{"compound": "ordered Sb2Te0.5Se2.5", "space_group": "Pmn2_1, No. 31", "system": "start: r²SCAN, carriers: electrons", "method": "G0W0@r²SCAN, with spin-orbit coupling where it matters, at 300 K", "G0W0 electron density-of-states effective mass [m0]": 1.08}